r²SCAN+rVV10 gives La8IrAs3Te4 in R-3m a total ms (with SOC) of 1.94 μB per formula unit.

r2SCAN predicts that W₃Fe₃C in #227 has a total ms (with SOC) of 7.64 μB per formula unit.

r2SCAN gives KBa₂Os₃O₁₂ in #166 a total ms (with SOC) of 1.00 μB per formula unit.

r2SCAN gives Nb₂Ni₂Sn in #136 a total ms (with SOC) of 0.40 μB per formula unit.